Task: estimate the HSE06-D3(BJ)//r²SCAN+rVV10 result for RuO4 adsorbed on a full inhibitor layer of butyltrihydroxysilane (bound by Si(nBu)(OH)3 + H* → SiC4H11O2* + H2O; 2.8 per nm²) on non-crystalline SiO<sub>2</sub> with 4.1 surface OH groups per square nanometer (in-plane cell area 1.45 nm²) (remark: not checked against measurements; one patch of a glass that a learned potential made; the slab has a lower form).
Answer: adsorption energy for molecular (undissociated) adsorption, negative if favourable -0.48 eV

Q: What does optB88-vdW//r²SCAN+rVV10 give for MoCl5 adsorbed on a full inhibitor layer of (dimethylamino)trimethylsilane (bound by SiMe3(NMe2) + H* → SiC3H9* + C2H7N; 2.5 per nm²), less one molecule per cell, on non-crystalline HfO<sub>2</sub> with 6.7 surface OH groups per square nanometer (in-plane cell area 1.19 nm²) (remark: not checked against measurements; includes a rearrangement of the surface; one patch of a glass that a learned potential made)?
A: The adsorption energy for molecular (undissociated) adsorption, negative if favourable is -2.09 eV.

Task: estimate the optB88-vdW//r²SCAN+rVV10 result for (benzene)(1,3-cyclohexadiene)ruthenium adsorbed on a full inhibitor layer of bis(dimethylamino)dimethylsilane (bound by SiMe2(NMe2)2 → SiC4H12N* + C2H6N*; 1.1 per nm²) on clean (100) surface of TiN (in-plane cell area 1.78 nm²) (remark: not checked against measurements; its electronic state is in doubt).
Answer: adsorption energy for molecular (undissociated) adsorption, negative if favourable -0.88 eV

Q: What does optB88-vdW//r²SCAN+rVV10 give for tetrakis(dimethylamido)hafnium adsorbed on W(110) (clean surface) (in-plane cell area 1.13 nm²) (remark: not checked against measurements)?
A: The adsorption energy for molecular (undissociated) adsorption, negative if favourable is -3.36 eV.

Q: What does ωB97M-V//r²SCAN+rVV10 give for WOCl4 adsorbed on non-crystalline Si<sub>3</sub>N<sub>4</sub> with 4.3 surface NH<sub>2</sub> and 4.3 surface NH per square nanometer (in-plane cell area 1.16 nm²) (remark: not checked against measurements; includes a surface proton's move; one patch of a glass that a learned potential made; the slab has a lower form)?
A: The adsorption energy for molecular (undissociated) adsorption, negative if favourable is -2.03 eV.

Q: What does optB88-vdW//r²SCAN+rVV10 give for MoF6 adsorbed on a full inhibitor layer of butylphosphonic acid (bound by BuPO3H2 + OH* → PC4H10O3* + H2O; 5.4 per nm²) on non-crystalline Al<sub>2</sub>O<sub>3</sub> with 7.2 surface OH groups per square nanometer (in-plane cell area 1.11 nm²) (remark: not checked against measurements; one patch of a glass that a learned potential made; the reference layer relaxed to a lower form; the slab has a lower form)?
A: The adsorption energy for molecular (undissociated) adsorption, negative if favourable is -0.49 eV.

Task: estimate the optB88-vdW//r²SCAN+rVV10 result for H2O adsorbed on a full inhibitor layer of acetylacetone (enol) (bound by Hacac → C5H7O2* + ½ H2; 2.5 per nm²) on Ru(0001) (clean surface) (in-plane cell area 1.57 nm²) (remark: r2SCAN+rVV10 missed its lab check on layers' densities and losses).
Answer: adsorption energy for molecular (undissociated) adsorption, negative if favourable -0.47 eV

Task: estimate the RPBE//r²SCAN+rVV10 result for pentakis(dimethylamido)tantalum adsorbed on Cu(111) (clean surface) (in-plane cell area 0.88 nm²) (remark: not checked against measurements; crowded by its periodic images).
Answer: adsorption energy for molecular (undissociated) adsorption, negative if favourable 0.72 eV

Task: estimate the r²SCAN+rVV10 result for Mo(CO)6 adsorbed on a full inhibitor layer of aniline (bound by aniline → C6H6N* + ½ H2; 2.6 per nm²) on Mo(110) (clean surface) (in-plane cell area 1.54 nm²) (remark: not checked against measurements).
Answer: adsorption energy for molecular (undissociated) adsorption, negative if favourable -0.53 eV

Task: estimate the HSE06-D3(BJ)//r²SCAN+rVV10 result for Si2H6 adsorbed on clean Si(100)-p(2×2) with buckled dimers (in-plane cell area 1.18 nm²) (remark: not checked against measurements).
Answer: adsorption energy for molecular (undissociated) adsorption, negative if favourable -0.84 eV

Task: estimate the r²SCAN+rVV10 result for MoO2Cl2 adsorbed on a full inhibitor layer of acetylacetone (enol) (bound by Hacac → C5H7O2* + H*; 2.6 per nm²), less one molecule per cell, on clean (001) surface of C54-TiSi<sub>2</sub> (in-plane cell area 1.57 nm²) (remark: not checked against measurements; the slab has a lower form).
Answer: adsorption energy for molecular (undissociated) adsorption, negative if favourable -4.23 eV

Q: What does HSE06-D3(BJ)//r²SCAN+rVV10 give for Mo(CO)6 adsorbed on non-crystalline Ta<sub>2</sub>O<sub>5</sub> with 4.7 surface OH groups per square nanometer (in-plane cell area 1.27 nm²) (remark: not checked against measurements; one patch of a glass that a learned potential made; the slab has a lower form)?
A: The adsorption energy for molecular (undissociated) adsorption, negative if favourable is -1.00 eV.